Calculated properties

Formula	Functional	Remark	Solute segregation energy from the preferred site in bulk gold (negative for binding) [eV]
diffusion of Ag along the boundary of a Σ7 (321)[-111] symmetric tilt bicrystal of fcc Au	DFT (PBEsol)	the same calculation in r2SCAN missed its lab check	0.00